Calculated properties

Calculations on Co solute at the Σ9(114)[1-10] STGB in bcc W (solute on the most highly compressed W site, 0.85 nm² of boundary per solute atom) with DFT (r2SCAN) (remark: this method missed its lab check) yield an energy change on moving the solute from a substitutional site in bulk W to the segregation site of -1.30 eV.